Computed values

At the r2SCAN+SOC level, NaRb<sub>2</sub>TlCl<sub>6</sub> (space group No. 148) shows an electron effective mass of 0.61 electron masses. According to GGA-PBEsol, BaAg<sub>2</sub>As<sub>4</sub> (space group No. 70) (remark: without LO-TO splitting) has a highest zone-center phonon of 234 cm⁻¹. At the GGA-PBEsol level, Hg<sub>3</sub>SeTe<sub>2</sub> (space group No. 119) (ε = -2.25% along [100], all other strain components zero) (remark: without LO-TO splitting) shows a highest zone-center phonon of 154 cm⁻¹. At the HSE level, antiperovskite Mn<sub>3</sub>ZnN (space group No. 221) shows a density of states within about 0.4 eV of the Fermi level of 0.302 states/eV per atom, a spin polarisation near the Fermi level of -18.95 % and a largest spin moment on one atom of 3.649 μB. When Mn3ZnN (Pm-3m) is measured, the ordered moment is 0.617 μB (cubic, for Mn, 4.2 K, Mn I site). According to HSE, Sr4GeS5 (space group I4) (at 4 GPa) has a calculated band gap of 2.85 eV. At the GGA-PBEsol level, In<sub>5</sub>GaN<sub>5</sub>As (space group No. 156) shows a lowest optical phonon at the zone centre (negative if imaginary) of 24.14 cm⁻¹. According to r2SCAN+D3(BJ), AlBiSe (space group No. 11) (uniaxial [010] strain of +1.2%) has a volume of 30.0 Å³ per atom. At the GGA-PBEsol level, ScRhGa<sub>5</sub> (space group No. 123) (remark: without LO-TO splitting) shows a highest zone-center phonon of 266 cm⁻¹. According to GGA-PBEsol, L10 MnRh has a density of states within about 0.2 eV of the Fermi level of 0.778 states/eV per atom, a mean Fermi velocity of 3.897 10⁵ m/s, a spin polarisation near the Fermi level of 76.47 % and a largest spin moment on one atom of 3.426 μB. Measurements on it find an ordered moment of 2.3 μB (tetragonal CuAu (L1_0) type, for Mn, 77 K, neutron diffraction). At the GGA-PBEsol level, ordered Ta<sub>0.5</sub>Nb<sub>0.5</sub>N (space group No. 157) shows a resistivity from phonons at 300 K (in the basal plane) of 19.39 μΩ cm, a resistivity from phonons at 300 K (along c) of 16.00 μΩ cm, an electron-phonon coupling constant λ of 0.115 and an electrons' mean free path at 300 K of 27.39 nm. At the GGA-PBEsol level, Cd2Zn5STe6 (space group R3m) shows a calculated band gap of 0.21 eV. At the PET-MAD-S 1.6 (machine-learned potential) level, PdAl<sub>5</sub> (space group No. 140) shows an elastic constant C44 of 44.23 GPa, a Poisson's ratio (Hill average) of 0.284, a longitudinal speed of sound in a polycrystal of 6.396 km/s, a transverse speed of sound in a polycrystal of 3.510 km/s and an elastic Debye temperature of 456.1 K. According to HSE, V<sub>6</sub>PtNi (space group No. 200) (remark: without LO-TO splitting) has a highest zone-center phonon of 295 cm⁻¹. According to SevenNet-l3i5 (machine-learned potential), MgZnPbSnSe4 (space group P2/m) has a bulk modulus of 56 GPa. According to AM05, K<sub>2</sub>NaNbO<sub>8</sub> (space group No. 121) (remark: without LO-TO splitting) has a highest zone-center phonon of 889 cm⁻¹. According to PET-MAD-S 1.6+D3(BJ) (machine-learned potential), TaRuAs (space group No. 216) has a lowest optical phonon at the zone centre (negative if imaginary) of 187.9 cm⁻¹.